First-principles data

| formula | symmetry | system | method | remark | defect formation energy [eV] |
|---|---|---|---|---|---|
| Hf3SSe7Sn | P3m1 | neutral Se vacancy (site 5 of 7), 36-site supercell, all Δμ = 0 relative to the elemental phases | r2SCAN+rVV10 | doubtful: it includes the strain energy of another functional's geometry | 4.10 |
| Cd2Pb2Se5Sn | C2/m | neutral interstitial H, 30-site supercell, all Δμ = 0 relative to the elemental phases | HSE06 hybrid DFT | doubtful: it includes the strain energy of another functional's geometry | 1.59 |
| Ag2Al4Ni | I4mm | neutral Al vacancy (next to 4 Ni), 35-site supercell, all Δμ = 0 relative to the elemental phases | MACE-MPA-0 (machine-learned potential) | - | 1.16 |
| AlCu2Ti3 | P4/mmm | neutral Al vacancy, 24-site supercell, all Δμ = 0 relative to the elemental phases | DFT-LDA | doubtful: it includes the strain energy of another functional's geometry | 3.52 |
| LiS2Y | I41/amd | neutral Y-on-Li antisite defect, 32-site supercell, all Δμ = 0 relative to the elemental phases | DFT (PBEsol) | doubtful | -1.10 |
| C6Ti5Zr | C2/m | neutral Ti vacancy (site 2 of 3), 36-site supercell, all Δμ = 0 relative to the elemental phases | DFT-LDA | doubtful: it includes the strain energy of another functional's geometry | 9.27 |
| Nb3Ti4 | P21/m | neutral Nb vacancy (site 2 of 3), Nb-rich case, periodic cell with 28 atoms | AM05 | doubtful: it includes the strain energy of another functional's geometry | 2.33 |
| MgZn3SeTe3 | Pmm2 | neutral Mg interstitial, 32-atom cell, from the pure elements | PET-OMat-S (machine-learned potential) | - | 0.92 |
| GaNi4Sc | F-43m | neutral Ni vacancy, 24-site supercell, all Δμ = 0 relative to the elemental phases | DFT (PBEsol) | - | 1.48 |
| AlSi5Sr4Zn2 | P-6m2 | neutral Sr self-interstitial, 36-site supercell, all Δμ = 0 relative to the elemental phases | PET-MAD-S 1.6 (machine-learned potential) | - | 2.39 |
| CaMg2Pd9 | P4/mmm | neutral Pd vacancy (site 2 of 4), 24-site supercell, all Δμ = 0 relative to the elemental phases | DFT (PBEsol) | - | 1.35 |
| In3Pd12Sb | P4/mmm | neutral In vacancy (site 2 of 2), 32-site supercell, all Δμ = 0 relative to the elemental phases | rev-vdW-DF2 | doubtful: it includes the strain energy of another functional's geometry | 3.20 |
| ordered In0.125Ga0.625Al0.25N | C222 | neutral N-on-Ga antisite defect (site 2 of 3), 32-site supercell, all Δμ = 0 relative to the elemental phases | HSE06 hybrid DFT | doubtful: it includes the strain energy of another functional's geometry | 7.73 |
| GaLaSe2 | Pmn21 | neutral La vacancy, 32-site supercell, all Δμ = 0 relative to the elemental phases | PET-MAD-S 1.6 (machine-learned potential) | - | 5.47 |
| GaGe3Ir4Y2 | P-4m2 | neutral Y vacancy, 30-site supercell, all Δμ = 0 relative to the elemental phases | HSE06 hybrid DFT | doubtful: it includes the strain energy of another functional's geometry | 4.54 |
| AgBPdPt | R3m | neutral Pd-on-Ag antisite defect, 28-site supercell, all Δμ = 0 relative to the elemental phases | r2SCAN meta-GGA | - | 0.19 |